Formula & Space group & System & Theory & Remark & Result \\
\hline
Ca2SbF & Cmce & (010) surface, ending in F over Ca, from the bulk band edges & r2SCAN+rVV10 & - & E$_{vac}$ − E$_{VBM}$ 3.06 eV \\
cadmium sulfide (CdS) & P6$_3$mc & P-on-S substitution, site 2a at 0 0 0.19 & DFT-HSE06 & - & ε(+2/+1) − E$_v$ 0.30 eV; E$_c$ − ε(+2/+1) 1.88 eV; ε(+1/0) − E$_v$ 0.73 eV; E$_c$ − ε(+1/0) 1.45 eV; ε(0/-1) − E$_v$ 0.90 eV; E$_c$ − ε(0/-1) 1.28 eV \\
Mo6SbS8 & R-3 & (01-12) surface, ending in S over half a plane of S and Mo & DFT-r2SCAN & - & WF 5.19 eV \\
Cu2MgSiSe4 & Pmn21 & Si on Mg's site & r2SCAN with HSE06 band edges & - & 0–0 transition energy for electron capture starting from charge state +1 1.30 eV; relaxation energy for electron capture in charge state +1 0.38 eV; average vibrational quantum for electron capture by a centre of charge +1 25 meV; lower-bound estimate of the Huang–Rhys parameter S for electron trapping in charge state +1 15.5; classical barrier for nonradiative electron capture in the +1 charge state 0.55 eV; peak photon energy emitted if electron capture by the +1 charge state is radiative 0.92 eV \\
Li2SeO4·H2O & P21 & (001) surface, ending in H over O, from the bulk band edges & DFT-r2SCAN & - & conduction band minimum below the vacuum level 2.74 eV \\
bixbyite In$_2$O$_3$ & Ia-3 & C-on-O substitution complexed with a Zn-on-In substitution & PBE0 & C_O–Zn_In(+5) may not be converged; C_O(+6) may not be converged & E$_b$ for C$_\text{O}^{+6}$ + Zn$_\text{In}^{-1}$ → (C$_\text{O}$–Zn$_\text{In}$)$^{+5}$ (energy cost of separating the pair) 3.81 eV \\
zinc-blende GaAs & - & Si-on-Ga substitution complexed with a Zn-on-Ga substitution & DFT-HSE06 & - & net spin magnetic moment m$_s$ at defect charge 0 0 Bohr magnetons \\
vanadium oxide (VO$_2$) & Pbca & (001)-oriented surface, O termination above O and V & DFT-r2SCAN & - & perpendicular relaxation of the outermost oxygen atoms away from the slab's central plane 0.30 angstrom \\